DFT results

| crystal | space group | case | method | remark | result |
|---|---|---|---|---|---|
| tetragonal ditungsten nitride | I4_1/amd, No. 141 | freestanding 0.78-nm-diameter nanowire oriented along the [110] direction, 24 atoms per unit cell, composition W16N8 | RPBE on rescaled r2SCAN geometries | this method missed its lab check on elements' work functions; partly reconstructed from the ideal cut | work function 4.31 eV |
| hexagonal tantalum disilicide | P6_222, No. 180 | freestanding 0.66 nm (0001) film, thickness of 3 atomic planes | RPBE on rescaled r2SCAN geometries | this method missed its lab check on elements' work functions | work function 4.10 eV |
| AuAl2 | Fm-3m | free-standing 2.9 nm thick (100) film, 19 atomic layers, both faces Al-terminated | PBEsol on rescaled r2SCAN geometries | this method missed its lab check on elements' work functions | work function 4.31 eV |
| ruthenium (10-10) surface, bare before adsorption, with 1.1 × 10¹⁴ N atoms/cm² adsorbed | - | 0.92 nm² supercell | r2SCAN+rVV10 | r2SCAN+rVV10's magnetism here may be an artefact; this method missed its lab check on level shifts | work function Φ 5.00 eV; work function change relative to the unmodified surface 0.14 eV |
| rhodium (111) surface, bare before adsorption, with 1.3 × 10¹⁴ F atoms/cm² adsorbed | - | 0.75 nm² supercell | RPBE//r2SCAN+rVV10 | its electronic state is in doubt; r2SCAN+rVV10 missed its lab check on level shifts; r2SCAN+rVV10's magnetism here may be an artefact | work function Φ 5.19 eV; work function change relative to the unmodified surface 0.20 eV |
| cubic tantalum nitride | Fm-3m, No. 225 | freestanding 2.92 nm (111) film, 23 atomic planes thick, tantalum outermost on each side | RPBE on rescaled r2SCAN geometries | this method missed its lab check on elements' work functions | work function 4.79 eV |
| silver (111) surface, bare before adsorption, with 4.6 × 10¹⁴ O atoms/cm² adsorbed | - | 0.86 nm² supercell | r2SCAN+rVV10 | a rebuilt layer, which a real surface needn't reach; this method missed its lab check on level shifts | work function Φ 5.65 eV; work function change relative to the unmodified surface 1.14 eV |
| one Cd atom on free-standing graphene with a divacancy rebuilt as three pentagons and three heptagons | - | where it lands, in a periodic sheet of 70 atoms | r2SCAN+rVV10 | - | electron work function at the surface on the atom's side 4.85 eV |
| trigonal ditantalum nitride | P-3m1, No. 164 | freestanding 0.81-nm-diameter nanowire oriented along the [2-1-10] direction, 12 atoms per unit cell, composition Ta8N4 | RPBE on rescaled r2SCAN geometries | this method missed its lab check on elements' work functions | work function 4.07 eV |
| rearranged bare-surface C54-TiSi2(001) with 3.8 O atoms per nm² adsorbed | - | 1.57 nm² supercell | r2SCAN+rVV10 | a rebuilt layer, which a real surface needn't reach | work function Φ 4.54 eV; work function change relative to the unmodified surface 0.04 eV |
| CuAl2 | I4/mcm | free-standing 1.1 nm thick (100) film, 11 atomic layers, both faces Al-terminated and cut 1.09 Å above the next Al layer, with 3.5 O atoms/nm² adsorbed in an ordered layer on the top face | r2SCAN meta-GGA | this method missed its lab check on elements' work functions; partly reconstructed from the ideal cut | mean work function φ (upper and lower surfaces) 4.46 eV |
| PdSi | Pnma | free-standing 0.84 nm thick (100) film, 12 atomic layers, both faces Si-terminated and cut 0.97 Å above the next Pd layer | r2SCAN meta-GGA | this method missed its lab check on elements' work functions | work function 4.88 eV |
| initially clean ZrN(100) after adsorption of 9.5 S atoms per nm² | - | 0.84 nm² supercell | r2SCAN+rVV10 | a rebuilt layer, which a real surface needn't reach; the slab may be too thin | work function Φ 6.33 eV; work function change relative to the unmodified surface 4.04 eV |
| cubic trimolybdenum silicide | Pm-3n, No. 223 | freestanding 0.92 nm (100) film, 7 atomic layers thick, with two Mo/Si-terminated surfaces | RPBE on rescaled r2SCAN geometries | this method missed its lab check on elements' work functions | work function 4.45 eV |
| Re | P63/mmc | free-standing 0.22 nm thick (0001) film, 1 atomic layer | RPBE on rescaled r2SCAN geometries | this method missed its lab check on elements' work functions; the relaxation wasn't fully converged | work function 5.45 eV |
| hexagonal titanium | P6_3/mmc, No. 194 | freestanding 0.47-nm-diameter nanowire oriented along the [2-1-10] direction, 3 atoms/cell | RPBE on rescaled r2SCAN geometries | this method missed its lab check on elements' work functions | work function 3.50 eV |